Simulation summary

PBEsol run on ZnAl3, (110) surface slab, ~8 Å thick ({100} of the parent cubic lattice) finished: lattice constant a = 4.000 Å, lattice constant b = 7.851 Å, mean distance to the nearest neighbour = 2.769 Å, height between the outermost atoms = 6.119 Å
PET-OMat-S (machine-learned potential) run on Ga12Al9Ge2P19 (P1, no. 1), close dopant pair finished: interaction energy of the pair (negative for attraction) = 0.307 eV
vdW-DF-C09 run on Ti12AgIn3 (P4/mmm, no. 123), cadmium-on-indium substitution (site 2 of 2), 1 out of 6 (remark: doubtful: it includes the strain energy of another functional's geometry) finished: substitution energy = 0.54 eV
optB88-vdW run on Ni2AuGa, (100) surface slab, thickness ≈ 9 Å, indices referred to the ordered cell finished: work function = 4.44 eV
PET-MAD-S 1.6 (machine-learned potential) run on RbTlIn2I2Cl2 (P2/m, no. 10) finished: elastic Debye temperature = 111.3 K
r²SCAN+D3(BJ) run on SrCu3O4 (Cmmm, no. 65), neutral strontium-on-copper antisite defect (site 2 of 2), 32-site supercell (remark: doubtful) finished: net spin moment of the cell = 3 μB, largest spin moment on one atom = 0.586 μB
PBEsol run on ZnGePAs (Cc), (010) surface, 3.9 Å film finished: surface energy = 0.64 J/m2
r²SCAN run on Zr5TaGe4 (P4/m, no. 83), neutral germanium self-interstitial, pure-element reservoirs, 30-atom supercell finished: formation energy = 0.33 eV
PET-OMAD-S (machine-learned potential) run on Sc2SbTe (P4/mmm), (110) surface, 5.8 Å film finished: surface energy = 0.50 J/m2
rev-vdW-DF2 run on ScSCl (Pmmn), sheet, 3 layers finished: calculated smallest direct gap = 1.955 eV
r²SCAN run on SrTiVO5 (C2/c), Ba substituting for Sr, 1 in 4 (remark: doubtful: the cells may differ in a second way, such as a distortion that only some of them made, so their differences needn't come from the stated change) finished: lattice constant a = 6.847 Å, lattice constant b = 9.284 Å, mean distance from the doped site to its 7 nearest neighbours = 2.699 Å, change in volume per atom = 2.449 %
HSE06 run on (100) LaNiCuSi2 surface (I-4m2, no. 119), t_film = 8.2 Å (remark: doubtful: it includes the strain energy of another functional's geometry) finished: surface energy = 1.58 J/m2
HSE06 run on (10-11) Rh2AgSn4 surface (R-3m, no. 166), t_film = 10.9 Å finished: density of states within about 0.2 eV of the Fermi level = 0.517 states/eV per atom
PBEsol+U run on Ba3NiO4 (R-3c, no. 167), tantalum-on-nickel substitution, 1 out of 4 finished: net spin moment of the cell = 5 μB, largest spin moment on one atom = 1.524 μB
v2-sregTM run on TiW3 (R-3m, no. 166) finished: density of states within about 0.2 eV of the Fermi level = 0.890 states/eV per atom, mean Fermi velocity = 4.598 10⁵ m/s
MACE-MPA-0 (machine-learned potential) run on In3AlAs2Sb2 (P1), neutral Sb vacancy (next to 1 Al and 3 In), 32-atom cell, from the pure elements finished: formation energy = 1.79 eV
HSE06 run on NbW3S4Te4 (Pm, no. 6), scandium-on-tungsten substitution (next to 1 S), 1 out of 6 finished: density of states within about 0.4 eV of the Fermi level = 0.370 states/eV per atom
r²SCAN run on NiP2 (Pnnm, no. 58), cobalt-on-nickel substitution, 1 out of 8 finished: substitution energy = -0.34 eV
MEAM (force field) run on (100) TiNi8 surface (I4/mmm, no. 139), t_film = 14.9 Å finished: surface energy = 1.96 J/m2
r²SCAN run on GeCu2O4 (C2/c), Cr substituting for Ge, 1 in 4 (remark: doubtful) finished: largest spin moment on one atom = 1.521 μB
HSE06+D3(BJ) run on MoReS3Te (Pm), sheet, 5 layers (remark: doubtful: the cells may differ in a second way, such as a distortion that only some of them made, so their differences needn't come from the stated change) finished: density of states within about 0.2 eV of the Fermi level = 0.477 states/eV per atom
BEEF-vdW run on Ta2W3TiC6 (P4mm, no. 99), silicon-on-carbon substitution (next to 4 Ta and 2 W), 1 out of 24 (remark: doubtful: it includes the strain energy of another functional's geometry) finished: substitution energy = 3.76 eV
PBEsol+D3 run on Hg2SO4 (P2/c, no. 13), neutral mercury monovacancy, pure-element reservoirs, 28-atom supercell (remark: doubtful: it includes the strain energy of another functional's geometry) finished: formation energy = 2.15 eV
r²SCAN run on Sc3PdCu8 (P3m1, no. 156), neutral palladium-on-copper antisite defect (site 3 of 4), 36-site supercell finished: density of states within about 0.4 eV of the Fermi level = 0.567 states/eV per atom